Formula & Case & Method & Remark & Result \\
\hline
aminated monoclinic HfO2(001), with 3.8 bridging NH2 and 3.8 bridging OH per nm² & reaction MoF6 → MoF5* + F*, 1.06 nm² cell & r²SCAN+rVV10 & not checked against measurements; other bonds change too; the slab has a lower form & energy of the adsorbed products relative to the separated reactants -2.09 eV \\
TiN(111), with a full layer of O in the places of the next N, and H on one O in three, carrying the product of O-H* + Ru(EtCp)2 → O-Ru(EtCp)* + EtCpH & reaction Ru(EtCp)* + H2 → RuH* + EtCpH, cell footprint 0.93 nm² & r²SCAN+rVV10 & not checked against measurements; a structure isn't fully relaxed; the precursor's own reaction is doubtful & energy of the adsorbed products relative to the separated reactants 0.52 eV; reaction energy from the separated reactants to the separated products 2.70 eV; by-product desorption energy 2.17 eV \\
a-SiO$_2$ with a surface OH coverage of 4.1 per nm² & reaction [C7H5O2]* + HfCl4 → Cl* + [C7H5O2]HfCl3 at a full inhibitor layer of benzoic acid (bound by PhCOOH + OH* → C7H5O2* + H2O; 3.4 per nm²), less one molecule per cell,, cell footprint 1.45 nm² & ωB97M-V//r²SCAN+rVV10 & not checked against measurements; one patch of a glass that a learned potential made; the slab has a lower form & reaction energy from the separated reactants to the separated products 0.57 eV \\